DFT results

Within GGA-PBE, NbSiC2 (space group P63mc) is found to have a DOS within ~0.4 eV of EF of 0.406 states/eV per atom.
Within GGA-PBE, indium substituting for aluminum (site 1 of 2) in ordered NiGa0.25Al0.75 (space group P4/mmm) (8.33% In) is found to have a DOS within ~0.4 eV of EF of 0.441 states/eV per atom.
Gallium substituting for tin in ordered Sn0.125Ge0.875 (space group R3m) (1 in 4) was studied in GGA-PBEsol, where its DOS within ~0.4 eV of EF equals 0.096 states/eV per atom.
Within r²SCAN, tantalum substituting for niobium in NbWS3Te (space group P3m1) (1 in 4) (remark: doubtful) is found to have a DOS within ~0.4 eV of EF of 0.447 states/eV per atom.
Within r2SCAN+rVV10, MoReS2Se2 (space group P1) is found to have a DOS within ~0.4 eV of EF of 0.387 states/eV per atom.
Within GGA-PBE, indium substituting for silver in AgCuAl2 (space group Pmm2) (25% In) is found to have a DOS within ~0.4 eV of EF of 0.330 states/eV per atom.
Yttrium substituting for terbium in TbLaCo4 (space group F-43m) (1 in 4) was studied in r²SCAN, where its DOS within ~0.4 eV of EF equals 1.141 states/eV per atom, its spin polarisation near the Fermi level equals -64.52 %, its total spin moment per cell equals 33.17 μ_B and its maximum spin magnetic moment on a single atom equals 5.839 μ_B.
Within rev-vdW-DF2, Bi substituting for Se (next to 3 Nb) in NbWSe4 (space group P-6m2) (6.25% Bi) is found to have a DOS within ~0.4 eV of EF of 0.356 states/eV per atom.
Within AM05, a neutral Ta-on-Si antisite (next to 4 Mo, 5 Si and 1 Ta) in TaWMo2Si8 (space group Pmmm) (24-atom cell) is found to have a DOS within ~0.4 eV of EF of 0.252 states/eV per atom.
Within SCAN, insizwaite (platinum dibismuthide) is found to have a DOS within ~0.4 eV of EF of 0.303 states/eV per atom.
A substitutional tungsten impurity in columbium (space group I4/mmm) (under +1.5% of biaxial strain in the (001) plane, 1 in 32) was studied in GGA-PBEsol, where its DOS within ~0.4 eV of EF equals 1.298 states/eV per atom.
Within GGA-PBE, C substituting for N (next to 3 Ta and 3 Ti) in TiTaNb2N4 (space group P3m1) (under +1.5% of biaxial strain in the (0001) plane, 25% C) is found to have a DOS within ~0.4 eV of EF of 0.336 states/eV per atom.
Within GGA-PBE, a neutral Ge-on-Au antisite in ScAuGe (space group P63mc) (36-atom cell) is found to have a DOS within ~0.4 eV of EF of 0.356 states/eV per atom.
Aluminum substituting for silicon (site 1 of 4) in ZrTi2PtSi4 (space group Pm) (1 in 16) was studied in optB88-vdW, where its DOS within ~0.4 eV of EF equals 0.591 states/eV per atom.
Within LDA, MgZn2-type HfAl2 is found to have a DOS within ~0.4 eV of EF of 0.364 states/eV per atom.
ZrTiSi2 (space group Pmc21) was studied in GGA-PBE, where its DOS within ~0.4 eV of EF equals 0.364 states/eV per atom.